With DD-PBE0 on HSE06 geometries, we obtain for the Si-Al pair (Si(N)–Al(Si)) in beta-trisilicon tetranitride (charge +1, spin 1/2, on the N site with 3 Si at a mean 1.73 Å, about C1 symmetry, nucleus: Si with 1 N at 1.92 Å, 2 Si at 2.21 Å and 1 Al at 2.49 Å, part of the defect and with the most spin) (remark: this charge is never the stable one; the isotropic part lacks core polarization) an isotropic HFCC of ²⁹Si of -260 MHz and an A_dip(²⁹Si) (A∥ = A_iso + 2A_dip) of -73.4 MHz. With HSE, we obtain for the Cl-C pair (Cl(C)–C(Si)) in 4H-carborundum in P6₃mc, hexagonal (4H polytype, charge +2, spin 1/2, on the hexagonal site of Si and the quasi-cubic site of C, about Cs symmetry, nucleus: Si with 4 C at 1.88 to 1.94 Å, 3.06 Å from the atom with the most spin, mean of 2 alike) (remark: the isotropic part lacks core polarization) an isotropic HFCC of ²⁹Si of -30.3 MHz and an A_dip(²⁹Si) (A∥ = A_iso + 2A_dip) of -1.84 MHz. With HSE, we obtain for the Ni-In pair (Niᵢ–In(Si)) in diamond cubic elemental silicon in Fd-3m, cubic (charge 0, spin 1/2, about Cs symmetry, nucleus: Si with 1 Ni at 2.27 Å and 4 Si at 2.34 to 2.45 Å, 2.27 Å from the atom with the most spin) (remark: the isotropic part lacks core polarization) an isotropic HFCC of ²⁹Si of -9.78 MHz and an A_dip(²⁹Si) (A∥ = A_iso + 2A_dip) of -9.91 MHz. With DD-PBE0 on HSE06 geometries, we obtain for the S-N pair (S(O)–N(O)) in α-quartz silicon dioxide in P3₂21, trigonal (charge 0, spin 1/2, about C1 symmetry, nucleus: Si with 2 O at 1.61 to 1.62 Å, 1 N at 1.68 Å and 1 S at 2.09 Å, 1.68 Å from the atom with the most spin) (remark: the isotropic part lacks core polarization) an isotropic HFCC of ²⁹Si of 40.3 MHz and an A_dip(²⁹Si) (A∥ = A_iso + 2A_dip) of -0.92 MHz. Calculations on Cd on Si's site in zinc-blende SiGe in F-43m (an ordered alloy, charge -1, spin 1/2, about Cs symmetry, nucleus: Si with 4 Ge at 2.39 to 2.41 Å, 6.2 Å from the atom with the most spin, mean of 2 alike) with DD-PBE0 on HSE06 geometries (remark: sensitive to the k-mesh; the isotropic part lacks core polarization) yield an isotropic HFCC of ²⁹Si of -8.45 MHz and an A_dip(²⁹Si) (A∥ = A_iso + 2A_dip) of -3.62 MHz.